DFT results

TaGaC2 in R3m, No. 160 was studied in GGA-PBE, where its formation energy equals 0.3 eV/atom.
HfPtSi in F-43m was studied in GGA-PBE, where its calculated band gap equals 1.3 eV.
an Au2Mn(110) slab in I4/mmm, No. 139 (7.1 Å slab) was studied in SevenNet-l3i5 (machine-learned potential), where its surface energy equals 0.7 J/m2.
A neutral Ir vacancy (site 1 of 2) in RhIr3O8 in P2/m (24-atom cell, from the pure elements) was studied in GGA-PBE, where its formation energy equals 3.3 eV.
Within PBE+D3(BJ), the (10-10) surface of wurtzite BP in P63mc (13.8 Å film) (remark: doubtful: it includes the strain energy of another functional's geometry) is found to have a surface energy of 1.9 J/m2.
Within LAK, a marcasite-type iron diphosphide(010) slab in Pnnm, No. 58 (14.0 Å slab) (remark: doubtful) is found to have an ionization potential of 5.5 eV.
A neutral missing rubidium atom (VRb) in W2RbO6 in Fm-3m, No. 225 (36-atom supercell, referenced to the pure elements) was studied in GGA-PBEsol, where its formation energy equals 2.2 eV.
a ZrMgN2(11-20) slab in R-3m, No. 166 (9.7 Å slab) was studied in HSE, where its calculated smallest direct gap equals 2.452 eV.
The (11-20) surface of wurtzite InSb in P63mc (7.0 Å film) was studied in GGA-PBE, where its ionization potential equals 4.9 eV. In experiments on InSb (F-43m), the ionisation energy is 4.8 eV (photoemission threshold).
F substituting for O (site 3 of 3) in TiO2 in C2221 (1 in 24) was studied in B3LYP (remark: doubtful), where its net spin moment of the cell equals 1 μB.
Within r2SCAN+rVV10, Pb2Si3Ge5 in C2, No. 5 (remark: doubtful: it includes the strain energy of another functional's geometry) is found to have a formation energy of 0.2 eV/atom.
Within rev-vdW-DF2, a neutral tin-on-platinum antisite (SnPt) in PtSn2S6 in P-3m1, No. 164 (36-atom supercell, referenced to the pure elements) (remark: doubtful: it includes the strain energy of another functional's geometry) is found to have a formation energy of 0.1 eV.